Calculated properties

triclinic Bi24O37 (space group P1) (element: O, temperature: 1200, vacancies: 2) was studied in PET-MAD, by classical dynamics, where its log10 O self-diffusivity (or upper limit) in MD simulations with a universal machine-learned force field at T = 1200 K and 2% O-site vacancy concentration equals -4.88 cm²/s, its log₁₀ O-ion conductivity (or upper bound) at 1200 K with 2% O vacancies from MD with a universal interatomic potential equals 0.60 S/cm and its Arrhenius activation energy of oxygen diffusivity with 2% of oxygen sites unoccupied from MD simulations using a foundation potential equals 0.40 eV.